bixbyite In2O3, In-site Cu (Cu_In), In site with S6 symmetry, charge state +2, free-carrier scattering neglected, defect concentration 1 × 10²⁰ cm⁻³ / PBEsol (partly with r2SCAN force constants) + T-matrix and Boltzmann transport (remark: the same calculation in r2SCAN missed its lab check on dopants that give free carriers; the defect's scattering is probably a little low; sensitive to a small gap between the defect's levels) / average phonon-defect scattering rate at 0.5 THz: 0.070 ns⁻¹ / average phonon-defect scattering rate at 1 THz: 0.87 ns⁻¹ / average phonon-defect scattering rate at 1.5 THz: 3.2 ns⁻¹ / average phonon-defect scattering rate at 2 THz: 7.9 ns⁻¹ / average phonon-defect scattering rate at 3 THz: 45 ns⁻¹ / average phonon-defect scattering rate at 4 THz: 66 ns⁻¹
Cu2O(100) with 5.6 bridging OH per nm² (a model of copper's native oxide), reaction O-H* + HfCl4 → O-HfCl3* + HCl at a full inhibitor layer of (dimethylamino)trimethylsilane (bound by SiMe3(NMe2) + H* → SiC3H9* + C2H7N; 2.8 per nm²), 1.43 nm² cell / HSE06-D3(BJ)//r2SCAN+rVV10 (remark: not checked against measurements; the separated products may be too high) / reaction energy between isolated reactants and isolated products: 1.67 eV
Ga-Zn-O in the amorphous phase (Ga:Zn at. ratio 1:2), Ga atom (neighbours O at 1.85, 1.86, 1.86 and 1.90 Å; nearest metal Ga at 2.93 Å; 2.84 Å from the defect) at interstitial H (charge +1; as a hydroxyl; nearest metals Zn at 2.5 Å, Zn at 2.7 Å, Zn at 2.8 Å, Ga at 2.8 Å and Ga at 3.1 Å) / LAK on r2SCAN geometries (remark: such values missed their lab check; a learned potential made the glass; includes a lasting rearrangement of the glass) / nuclear quadrupole coupling constant C_Q of ⁷¹Ga: -9.7 MHz / asymmetry parameter of the nuclear quadrupole interaction: 0.82
GaN (gallium nitride), Ga-site Mo (Mo_Ga), net charge +3 per defect, number density 1 x 10^20/cm^3, scattering by free charge carriers excluded / r2SCAN + T-matrix and Boltzmann transport (remark: this method missed its lab check on dopants that give free carriers) / average inverse relaxation time for phonon-defect scattering at 1 THz (mass term only): 0.0066 ns⁻¹ / average inverse relaxation time for phonon-defect scattering at 1.5 THz (mass term only): 0.036 ns⁻¹ / average inverse relaxation time for phonon-defect scattering at 2 THz (mass term only): 0.13 ns⁻¹ / average inverse relaxation time for phonon-defect scattering at 3 THz (mass term only): 1.0 ns⁻¹ / average inverse relaxation time for phonon-defect scattering at 4 THz (mass term only): 8.1 ns⁻¹ / average inverse relaxation time for phonon-defect scattering at 6 THz (mass term only): 11 ns⁻¹
Rh3Bi2S2 (space group C2/m), r2SCAN structure, axes c < b < a / HSE06 hybrid DFT / average Fermi velocity: 5.16 ×10⁵ m/s
gaseous HfF2, name: hafnium difluoride / CCSD(T)//ωB97X-D3(BJ) (remark: not checked against measurements; the spin-orbit correction may lower a closed shell slightly too much) / ionization energy without geometry relaxation: 8.10 eV / ionization energy (adiabatic): 7.86 eV / vertical first electron affinity: 0.62 eV / adiabatic electron affinity (EA_a): 0.77 eV
Ga-Zn-O in the amorphous phase (Ga:Zn at. ratio 2:1), H atom (of a hydroxyl; nearest O at 0.984 and 1.88 Å; its O has Zn at 1.94 Å (which has 4 O), Zn at 2.03 Å (3 O), Zn at 2.10 Å (4 O)) at interstitial H (charge -1; as a hydroxyl; nearest metals Zn at 2.6 Å, Zn at 2.6 Å, Zn at 2.6 Å, Zn at 2.7 Å and Zn at 2.7 Å) / HSE06 on r2SCAN geometries (remark: such values missed their lab check, which had only other elements; a learned potential made the glass; metals trap two of the electrons, and in HSE06 such forms are almost never as stable as charge +1; includes a lasting rearrangement of the glass) / ²H quadrupole coupling constant C_Q: 0.236 MHz / asymmetry parameter of the nuclear quadrupole interaction: 0.01
amorphous InGaZnO4 (cooled at 270 K/ps), O atom (bonded to 2 In and 1 Ga; 3.71 Å from the defect) at an O vacancy (charge 0; the missing O was bonded to 2 In and 2 Zn; nearest metals Zn at 1.7 Å, In at 1.9 Å, In at 2.1 Å, Zn at 2.6 Å and Zn at 3.2 Å) / LAK on r2SCAN geometries (remark: such values missed their lab check; a learned potential made the glass) / NQCC C_Q for ¹⁷O: 5.01 MHz
AlCl(SH)⁺ → Al(SH)⁺ + Cl (gas phase) / ωB97M-V//ωB97X-D3(BJ) (remark: not checked against measurements) / 0 K dissociation energy: 4.36 eV
GaEt3 adsorbed on hydroxylated wurtzite ZnO(10-10), with 3.0 terminal OH, 3.0 bridging OH and 3.0 H2O per nm², coverage 0.75 per nm², intact / RPBE-D3//r2SCAN+rVV10 (remark: not checked against measurements) / adsorption energy E_ads (negative = exothermic): -1.05 eV
AbA BcB-stacked MoSe2 bilayer at 0° twist, P⊥ = 1 GPa, sites bottom → top, anions uppercase / DFT-LDA (remark: not checked against measurements) / Ev vs. top-surface vacuum level: -5.243 eV / CBM vs. vacuum (top surface): -4.241 eV
Si, substitutional Co impurity (Co_Si), energetically preferred configuration in each charge state / HSE06 hybrid DFT / relaxation volume in charge state 0: -2.6 Å^3 / minimum dE_f/dε over defect orientations for biaxial tensile strain in the (001) plane, charge state 0: -29 meV/% / largest (most positive or least negative) strain derivative of the formation energy among defect orientations, (001) biaxial tension, q = 0: 117 meV/% / minimum ∂E_form/∂ε over orientations, uniaxial tension along [110] with lateral relaxation, charge state 0: -13 meV/% / dE_f/dε for uniaxial stress ∥ [110] (ε > 0 in tension, q = 0, max. over orientations): 55 meV/%
the reaction SiHF* → SiH* + F* on Si-terminated TaSi2(10-12) / optB88-vdW//rev-vdW-DF2 (remark: not checked against measurements; the surface itself rearranges) / ΔE of reaction with adsorbates at infinite separation: 0.09 eV
cubic Mo (space group #229), freestanding 4.01-nm-thick (110)-oriented thin film, thickness of 18 atomic planes / RPBE on rescaled r2SCAN geometries (remark: not checked against measurements) / excess energy with respect to bulk at 0 K: 0.131 eV/atom / (E − E_bulk)/A at 0 K (A the nominal surface area): 2.65 J/m^2
aqueous cleavage of the Si-Si bond of Si(AsH2)(SiH3)(OH)-SiH3 (a cluster model of silicon with arsenic) by HF2⁻, 3 additional explicit water molecules, 1 M etchant, associative mechanism / ωB97M-V/C-PCM//B3LYP-D4 (remark: this method missed its lab check; in ωB97M-V/SMD it lies below a neighboring minimum, so is no barrier from that side) / Gibbs free energy of TS3 (3 H transfers) relative to the separated reactants at 25 °C: 54.8 kJ mol⁻¹
SiO2(101) surface (α-cristobalite) bearing 4.9 OH/nm² as single silanols, reaction O-H* + SiMe2(NMe2)2 → O-SiMe2(NMe2)* + HNMe2 (first ligand exchange), in-plane supercell area 1.63 nm² / rev-vdW-DF2//r2SCAN+rVV10 (remark: r2SCAN+rVV10 missed its lab check on barriers; a higher saddle may lie on the way; includes a rearrangement after desorption) / energetic span δE, max(Ej − Ei) with state j after state i, desorption included: 0.53 eV
nitrogen vacancy (V_N) in the vicinity of the Si3N4/Si(111) interface, interface 2, depth 2.9 Å into a-Si3N4, 3 silicon neighbors / HISS (remark: one site in one model; shallow levels aren't counted; includes a wider rearrangement of the stack) / energetically favored charge state with EF at the VBM of silicon: 1 e / equilibrium defect charge for the Fermi level at EC of Si: -1 e
H_i near the a-HfO2/a-In3GaZn2O8 interface, site in a-HfO2 at 0.1 Å from interface no. 2, bound to 1 O in the +1 state and to 1 Hf plus 1 In in the -1 state / HSE06 hybrid DFT (remark: one site in one model; shallow levels aren't counted) / charge state stable throughout the band gap of amorphous In3GaZn2O8: 1 e
sinoite (Si2N2O), pair made of the H interstitial and the H interstitial (H_i–H_i), charge +1, spin 1/2, about C1 symmetry, nucleus: Si with 1 O at 1.61 Å and 3 N at 1.70 to 1.82 Å, 3.35 Å from the atom with the most spin / HSE06 hybrid DFT (remark: this charge is never the stable one) / spin density integrated over the atom's Voronoi cell: 0.001 electrons
N_O defect in a-In-Ga-Zn-O with a cation ratio of In:Ga:Zn = 2:1:1, charge +1, as N bonded to an O, with O bonded to In at 2.11 Å, In at 2.37 Å, and N bonded to In at 2.14 Å, In at 2.17 Å, In at 2.21 Å / r2SCAN meta-GGA (remark: a learned potential made the glass) / d_O-N: 1.500 Å / highest defect-mode frequency in the harmonic, fixed-host approximation: 774 cm-1 / Bader charge on that O atom: -0.87 e / Bader charge on that N atom: -0.86 e
one Cr atom on a substrate-free 1T-TiS2 single layer with an isolated S vacancy in the upper atomic plane of S / r2SCAN+rVV10 (remark: not checked against measurements; assumes that the spin changes freely) / energy barrier for penetration through the sheet from above, measured from the landing site: 1.46 eV / bottom-to-top penetration barrier (Eb) from the as-landed adsorbed state: 1.92 eV
ferroelectric orthorhombic ZrO2, Zr-site Pd (Pd_Zr), using elemental reference phases for the atomic chemical potentials / rev-vdW-DF2 with HSE06 band edges (remark: not checked against measurements) / formation energy ΔEf with the Fermi level at the center of the bandgap: 9.78 eV / most stable charge state with the Fermi level at midgap: -2 e
gas-phase reaction BCl2(hfac) → BCl2 + hfac, hfac: hexafluoroacetylacetonato / r2SCAN-D4//PBE0-D3(BJ) (remark: not checked against measurements) / BDE_298: 513.0 kJ mol⁻¹
amorphous HfO2, one Ar atom, at one cell's bottleneck, in a ring of 4 Hf and 4 O atoms, centred 1.78 Å from the nearest atom of the undisturbed glass, closest contact Ar to O 2.40 Å / r2SCAN on r2SCAN+rVV10 geometries (remark: not checked against measurements; a learned potential made the glass; bonds of the glass change; a lower path may be missing) / Ea for permeation (highest transition state on the easiest route through the glass vs. the free gas): 5.51 eV / overall diffusion barrier along the optimal minimum-energy path (MEP) through the glass, referenced to the lowest-energy site: 3.58 eV